When L12 MnNi3 (Pm-3m) (-1% uniaxial strain along [001]) is calculated with HISS (remark: doubtful: the run may have ended in a false, metastable or unconverged electronic or spin state), the net magnetic moment μ is 1.5 μ_B/atom. As measured, unstrained MnNi3 (Cu3Au type (L1_2), Pm-3m) has a saturation moment per atom of 1.02 μB.
When Cl3CoTl (P63/mmc, hexagonal) ((10-10) in-plane biaxial strain of -2.4%) is calculated with r²SCAN, the net magnetic moment μ is 0.6 μ_B/atom.